DFT results

Q: What does r²SCAN+U give for CsTlCu₂O₂ [Imm2]?
A: The energy of formation is -0.88 eV per atom.

Q: What does DFT-r2SCAN give for InWN₂ [P-6m2]?
A: The energy of formation is -0.31 eV per atom.

As measured, BN (phase not stated) has a formation enthalpy of -59.97 kcal/mol (298 K, crystalline, fluorine bomb calorimetry).
Q: What does rev-vdW-DF2 give for BN [R-3m]?
A: The energy of formation is -1.34 eV per atom.

Task: estimate the DFT-r2SCAN result for Pd2Cu5Be5 [P4/nmm].
Answer: energy of formation -0.23 eV per atom